First-principles data

According to transition-state theory on rev-vdW-DF2//r2SCAN+rVV10 (no better than guessing on published processes), the initial uptake of bis(ethylcyclopentadienyl)ruthenium after the inhibitor bis(dimethylamino)dimethylsilane (100 Pa; a layer with a one-molecule gap in each cell wherever it stays, which leaves SiOCH with none) on bare Ru(0001) vs. methylated amorphous SiO2 standing in for SiOCH, σ(Si-CH3) = 2.8 nm⁻², σ(OH) = 1.4 nm⁻² (under 10 Pa of precursor) (remark: this method missed its lab check on sticking probabilities; first steps on ideal surfaces, not a film's selectivity; one patch of a glass that a learned potential made; the slab may have a lower form; this approach missed its lab check on selectivity; uptake on Ru(0001) may be too high; uptake on SiOCH may be too high) has a log10 of the uptake rate ratio of Ru(0001) to SiOCH at 250 °C of 17.6 and a log10 of the uptake rate ratio of Ru(0001) to SiOCH at 350 °C of 14.4.